DFT results

single oxygen vacancy near the interface between (100)-oriented orthorhombic Hf<sub>0.5</sub>Zr<sub>0.5</sub>O<sub>2</sub> and the amorphous Al<sub>2</sub>O<sub>3</sub> beneath it, 0.8 Å into the orthorhombic Hf0.5Zr0.5O2 from interface 1, total charge 0, reaction: the O vacancy + H2 → 2 H on its cations
functional: RPBE + transition-state theory with a kT/h prefactor
remark: one path at one site in one model; the bonds that change differ from those named; a carrier stays in the bands, so the reacting atoms have another charge; not checked against measurements
log10 of the zero-point-corrected reverse rate per second (at 125 °C): 7.1
log10 of the zero-point-corrected reverse rate per second (at 400 °C): 9.7

O vacancy near the polar 4H-SiC/SiO<sub>2</sub> interfaces (model 3), 0.6 Å into the amorphous SiO2 from interface 2, the C face, (000-1), of 4H-SiC against SiO2, total charge +1, reaction: among the atoms of Si-H-C, a step that breaks C-H and Si-H and forms C-Si and O-H
functional: HISS + transition-state theory with a kT/h prefactor
remark: one path at one site in one model; a more direct path may be much lower; the products have a lower arrangement; not checked against measurements
log10 of the zero-point-corrected reverse rate per second (at 125 °C): -0.4
log10 of the zero-point-corrected reverse rate per second (at 400 °C): 5.2